| Compound | Space group | System | Theory | Remark | Result |
|---|---|---|---|---|---|
| Ru | P63/mmc | under a constant hydrostatic tension of 2 GPa, in tension along [2-1-10], other stresses relaxed, stress and strain counted from the hydrostatic state | RPBE | not checked against measurements | ideal tensile strength (ITS, first local maximum in true stress) 26.7 GPa; engineering tensile strain at peak stress 12.5 % |
| cubic silicon | Fd-3m | tensile loading in the [110] direction, uniaxial stress state | r²SCAN | this method missed its lab check | ideal tensile strength (ITS, first local maximum in true stress) 21.1 GPa; ideal strength to Young's modulus ratio 0.121 |
| gallium(III) arsenide | F-43m | ordered substitutional alloy with Al occupying 1/8 of the Ga sites, neutral Ga7AlAs8 supercell, space group F-43m, uniaxial tension along [111], all other stress components relaxed | GGA-PBEsol | not checked against measurements; earlier instabilities weren't tested | ideal tensile strength (ITS, first local maximum in true stress) 13.0 GPa; engineering tensile strain at peak stress 16.2 %; relative change in ideal tensile strength (ITS) compared with the undoped material 0.8 % |
| cubic strontium titanium oxide | Pm-3m | cubic perovskite structure, in tension along [111], other stresses relaxed | RPBE | the same calculation in r2SCAN missed its lab check; in r2SCAN the structure is unstable, or nearly so, even before it's strained; another distortion may set in much earlier; earlier instabilities weren't tested | ideal tensile strength (ITS, first local maximum in true stress) 50.5 GPa |
| Σ9 (221)[1-10] symmetric tilt grain boundary in CsCl-type NiAl | - | mode I loading normal to the GB, 0 K, lateral lattice clamped, bicrystal with 56 sites, narrowest span 4.0 Å, interboundary distance 14 Å, 450 eV cutoff | RPBE | not checked against measurements; a lower structure of the boundary may exist; usually a few % past an instability | ideal tensile strength σ_max (peak normal stress) 18.5 GPa |
| cubic ruthenium aluminide | Pm-3m | tensile loading in the [110] direction, uniaxial stress state | GGA-PBEsol | the same calculation in r2SCAN missed its lab check; in r2SCAN an instability sets in before the peak | ideal tensile strength (ITS, first local maximum in true stress) 38.1 GPa |
| cubic cobalt disilicide | Fm-3m | fluorite structure, [100] tension at a constant hydrostatic pressure of 4 GPa, other stress components relaxed, stress and strain relative to the hydrostatic state | RPBE | not checked against measurements; in r2SCAN an instability sets in before the peak | ideal tensile strength (ITS, first local maximum in true stress) 39.0 GPa; engineering tensile strain at peak stress 60 % |
| hexagonal gallium(III) nitride | P63mc | wurtzite-type, stretched along [2-1-13] with transverse and shear stresses relaxed to zero | r²SCAN | this method missed its lab check | ideal tensile strength (ITS, first local maximum in true stress) 37.6 GPa; ideal strength to Young's modulus ratio 0.134 |
| aluminum nitride | P63mc | ordered substitutional alloy with Sc occupying 1/2 of the Al sites, wurtzite, charge-neutral AlScN2 supercell, space group P3m1, Sc occupying entire (0001) planes, uniaxial tension along [0001], other stress components relaxed | HSE06 on r²SCAN geometries | not checked against measurements; earlier instabilities weren't tested | theoretical tensile strength (estimated at the strain of the r2SCAN stress peak) 30.8 GPa |
| rhombohedral LN | R3c | LiNbO3-type, uniaxial tension along [10-11], other stress components relaxed | GGA-PBEsol | the same calculation in r2SCAN missed its lab check; the structure may change to another form before the highest stress; in r2SCAN an instability sets in before the peak | ideal tensile strength (ITS, first local maximum in true stress) 11.6 GPa |
| cubic molybdenum | Im-3m | tensile loading in the [110] direction, uniaxial stress state | RPBE | the same calculation in r2SCAN missed its lab check; in r2SCAN an instability sets in before the peak | ideal tensile strength (ITS, first local maximum in true stress) 39.4 GPa |
| cubic iridium | Fm-3m | tensile loading in the [111] direction, uniaxial stress state | RPBE | the same calculation in r2SCAN missed its lab check; in r2SCAN an instability sets in before the peak | ideal tensile strength (ITS, first local maximum in true stress) 43.9 GPa |
| Te segregated to a substitutional site at the Σ5 (310)[001] STGB in fcc Cu | - | uniaxial tensile strain along the GB normal at 0 K with fixed transverse dimensions, one tellurium atom per 0.20 nm² of GB, bicrystal of 40 sites, 3.6 Å wide at its narrowest, 12 Å between GBs | r²SCAN | not checked against measurements; usually a few % past an instability | ideal tensile strength σ_max (peak normal stress) 10.2 GPa |
| rhombohedral aluminium oxide | R-3c | corundum-type, [2-1-10] tensile loading, remaining stresses kept at zero | HSE06 on r²SCAN geometries | the same calculation in r2SCAN missed its lab check; in r2SCAN an instability sets in before the peak | theoretical tensile strength (estimated at the strain of the r2SCAN stress peak) 41.0 GPa |
| Ge | Fd-3m | ordered alloy with Pb on 1 of 16 Ge sites, neutral Ge15Pb cell of symmetry F-43m, in tension along [111], other stresses relaxed | HSE06 on r²SCAN geometries | not checked against measurements; a rough estimate, from a coarse k-mesh; earlier instabilities weren't tested | theoretical tensile strength (estimated at the strain of the r2SCAN stress peak) 12.7 GPa |
| cubic indium(III) phosphide | F-43m | [111] tensile test under a steady hydrostatic tensile preload of 2 GPa, otherwise free to deform, stress and strain zeroed after preloading | HSE06 on r²SCAN geometries | not checked against measurements | theoretical tensile strength (estimated at the strain of the r2SCAN stress peak) 10.1 GPa |
| interstitial P at the Σ7 (321)[-111] symmetric tilt grain boundary in bcc W | - | uniaxial tensile strain along the GB normal at 0 K with fixed transverse dimensions, one phosphorus atom per 0.38 nm² of GB, bicrystal of 60 sites, 5.5 Å wide at its narrowest, 13 Å between GBs | RPBE | not checked against measurements; usually a few % past an instability | ideal tensile strength σ_max (peak normal stress) 27.7 GPa |
| LiTaO3 | R3c | LiNbO3-type structure, in tension along [10-11], other stresses relaxed | RPBE | the same calculation in r2SCAN missed its lab check; the structure may change to another form before the highest stress; the functionals may not fail in the same way; in r2SCAN an instability sets in before the peak | ideal tensile strength (ITS, first local maximum in true stress) 9.46 GPa |
| TiN | Fm-3m | under a constant hydrostatic pressure of 4 GPa, in tension along [100], other stresses relaxed, stress and strain counted from the hydrostatic state | r²SCAN | not checked against measurements; in r2SCAN an instability sets in before the peak | ideal tensile strength (ITS, first local maximum in true stress) 37.3 GPa; engineering tensile strain at peak stress 15 % |
| cubic carbon | Fd-3m | tensile loading in the [111] direction, uniaxial stress state | GGA-PBEsol | the same calculation in r2SCAN missed its lab check | ideal tensile strength (ITS, first local maximum in true stress) 88.6 GPa |
| Rh | Fm-3m | under a constant hydrostatic tension of 2 GPa, in tension along [100], other stresses relaxed, stress and strain counted from the hydrostatic state | GGA-PBEsol | not checked against measurements; in r2SCAN an instability sets in before the peak | ideal tensile strength (ITS, first local maximum in true stress) 38.7 GPa; engineering tensile strain at peak stress 30 % |
| rhombohedral germanium monotelluride | R3m | polar rhombohedral structure, in tension along [0001], other stresses relaxed | RPBE | the same calculation in r2SCAN missed its lab check; the functionals may not fail in the same way | ideal tensile strength (ITS, first local maximum in true stress) 0.67 GPa |